DFT results

[r²SCAN] beta-Si3N4 in P63/m, -1.2% biaxial strain in the (0001) plane: theoretical band gap = 4.8 eV [lab value: unstrained Si3N4 (amorphous): band gap 5.0 eV (approximate value)]
[GGA-PBEsol] MnNi₂Co in P3m1: total magnetic moment per atom = 0.4 μ_B/atom
[HSE06@PBE] InAlSb₂ in F4̄3m: theoretical minimum direct energy gap = 1.157 eV
[CHGNet 0.3.0 (machine-learned potential)] Na3Y3Se5S in Cm, at 1 GPa: atomic volume = 25 Å³/atom
[GW (G0W0 from PBE)] KO3Br in R3m, -3% biaxial strain in the (0001) plane, other dimensions held: theoretical band gap = 6.3 eV
[SevenNet-0 (machine-learned potential)] Ca₂BiTaO₆ in P4/mmm: atomic volume = 15 Å³/atom
[PET-OMat-S (machine-learned potential)] WRuN in P4/nmm: atomic volume = 12 Å³/atom
[r²SCAN] Al₅BN₆ in P3m1, P = 2.5 GPa: ΔV/V = -1.086 %
[MACE-MPA-0 (machine-learned potential)] BaSrPbZrO6 in F-43m: ΔH_f = -2.6 eV/atom
[GGA-PBEsol] LiSrZrNbO₆ in F4̄3m: ΔH_f = -2.9 eV/atom
[PBE+D3] SrHg in Pm3̄m: density of electronic states g(E) within roughly 0.2 eV on either side of the Fermi level = 0.662 states/eV per atom, average v_F = 6.186 10⁵ m/s
[GGA-PBE] Co₂Pd₃Ni₃Ge₈ in Pm, +0.8% isotropic strain within the (100) plane: maximum first-shell Co–neighbour separation r_max = 2.988 Å, ε_zz (z normal to the (100) plane) = -0.858 %